Simulation summary

## Ba2Ni2ClF7 [P21/m]
r2SCAN+U results
remark: without LO-TO splitting
top zone-centre optical mode: 513 1/cm

## CaLa2FeO6 [#2]
r2SCAN+U results
remark: without LO-TO splitting
top zone-centre optical mode: 674 1/cm

## pyrochlore Sm2Tc2O7
r2SCAN results
remark: without LO-TO splitting
top zone-centre optical mode: 722 1/cm

## GaAlSb2 [#122]
r2SCAN+rVV10 results
remark: without LO-TO splitting
top zone-centre optical mode: 322 1/cm

## Ba5Ga4Se10 [#42]
r2SCAN+rVV10 results
remark: without LO-TO splitting
top zone-centre optical mode: 315 1/cm

## SbP3O9 [#20]
r2SCAN results
remark: without LO-TO splitting
top zone-centre optical mode: 1285 1/cm

## Mn7C3 [#62]
r2SCAN results
remark: has imaginary modes; without LO-TO splitting
top zone-centre optical mode: 563 1/cm

## AgGeO(AsO4) [#15]
r2SCAN results
remark: without LO-TO splitting
top zone-centre optical mode: 896 1/cm